According to r²SCAN, Ba₄O₃ (space group R3̄m) (under 2 GPa pressure) has a change in volume of -4.159 %. At the HSE06+D3 level, H₈TiN₂F₆ (space group P3̄m1) (under 2 GPa pressure) shows a change in volume of -5.108 %. At the r²SCAN level, TiNi3SiGe (space group P-6m2) (at 2 GPa) shows a change in volume of -1.143 %. At the r²SCAN level, InGa₆As₆Sb (space group R3m) (under 2 GPa pressure) shows a change in volume of -2.834 %. At the r²SCAN level, Fe₃GeO₄ (space group I4̄2m) (under 3 GPa pressure) (remark: not the ground state) shows a change in volume of -2.044 %. According to PBEsol, FeRhPdMn (space group I4̄m2) (under 3 GPa pressure) has a change in volume of -1.597 %. At the r²SCAN level, La4BiS7 (space group P-4m2) (at 2 GPa) shows a change in volume of -2.628 %. According to r²SCAN, TiHfN₂ (space group R3̄m) (under 4 GPa pressure) has a change in volume of -1.392 %. At the r²SCAN level, PtCu₆In (space group P6̄m2) (under 2.5 GPa pressure) shows a change in volume of -1.543 %. At the r2SCAN+rVV10 level, SiBi4Te7 (space group P-3m1) (at 4 GPa) shows a change in volume of -8.775 %. According to r²SCAN, Ga₂AlB₂N₅ (space group R3m) (under 3 GPa pressure) has a change in volume of -1.234 %. According to r²SCAN, In6P4AsSb (space group P3m1) (at 6 GPa) has a change in volume of -7.938 %. At the HSE06+D3 level, HfPt₂S₂Se₄ (space group P3m1) (under 1.5 GPa pressure) shows a change in volume of -5.041 %. At the r²SCAN level, InAl2C (space group P63/mmc) (at 4 GPa) shows a change in volume of -3.364 %. At the rev-vdW-DF2 level, Mo₃VS₈ (space group P6̄m2) (under 3 GPa pressure) shows a change in volume of -5.266 %. According to r²SCAN, Sc2In3Ga2N7 (space group I4mm) (at 4 GPa) has a change in volume of -1.907 %. At the r²SCAN level, Pd9AgBi2 (space group P4/mmm) (at 2 GPa) shows a change in volume of -1.299 %. At the r2SCAN+rVV10 level, 2H-WTe2 (space group P63/mmc) (at 2 GPa) shows a change in volume of -4.543 %. At the HSE06 level, PbNiC₂O₆ (space group R3̄m) (under 2.5 GPa pressure) shows a change in volume of -2.719 %. According to r²SCAN, Ga₃In₄As₄Sb₃ (space group R3m) (under 8 GPa pressure) has a change in volume of -10.51 %. According to r²SCAN, Hf2Mn3Ga (space group R-3m) (at 10 GPa) has a change in volume of -4.524 %. According to HSE06, KLuO₂ (space group P6₃/mmc) (under 10 GPa pressure) has a change in volume of -8.703 %. At the HSE06+D3 level, CIN (space group R3m) (under 4 GPa pressure) shows a change in volume of -26.47 %. At the r2SCAN+rVV10 level, MoW₂Se₃Te₃ (space group P3m1) (under 4 GPa pressure) shows a change in volume of -7.349 %. At the r2SCAN+D3(BJ) level, C₈H₃₂N₄O₁₆P₄ (space group I4̄) (under 2 GPa pressure) shows a change in volume of -8.267 %. According to r²SCAN, Ti₃MoAl₂ (space group P4/mmm) (under 8 GPa pressure) has a change in volume of -5.266 %. At the r²SCAN level, Mg₄Hg₂STe₅ (space group P3m1) (under 1 GPa pressure) shows a change in volume of -1.891 %. According to r²SCAN, Sr4Ti3O10 (space group I4/mmm) (at 6 GPa) has a change in volume of -3.351 %. According to r2SCAN+D3(BJ), Ti2Pt3S4Se6 (space group P3m1) (at 4 GPa) has a change in volume of -8.373 %. According to r²SCAN, Sr4Hf3O10 (space group I4/mmm) (at 5 GPa) has a change in volume of -2.938 %. At the r2SCAN+D3(BJ) level, Zr2TiSe3Te3 (space group P3m1) (at 1.5 GPa) shows a change in volume of -4.344 %. According to r2SCAN+rVV10, Ta₂Sn₃S₆Se₄ (space group P3m1) (under 1.5 GPa pressure) has a change in volume of -3.973 %.